The (100) facet of Fe7Ir in I4/mmm (6.0 Å thick film) was studied in r²SCAN, where its density of states within about 0.2 eV of the Fermi level equals 0.859 states/eV per atom and its largest spin moment on one atom equals 3.118 μB.